DFT results

Calculations on ZrSi2GeO8 (P-1) with mBJ yield a mean electron mass of 0.78 electron masses.
Calculations on famatinite-type Ga$_{0.75}$Al$_{0.25}$As with SCAN yield a mean electron mass of 0.06 electron masses.
Calculations on delta-GaSe (P63mc) with DFT-r2SCAN yield a mean electron mass of 0.14 electron masses. In experiments on GaSe (hexagonal, P63/mmc), the electron mass is 0.5 m_e (in the basal plane).
With DFT-PBEsol, we obtain for ordered Mg$_{0.25}$Zn$_{0.75}$O (No. 160) (-2% uniaxial strain along [1-100]) (remark: doubtful: the differences between the cells may be largely numerical noise or rounding) a mean electron mass of 0.18 electron masses.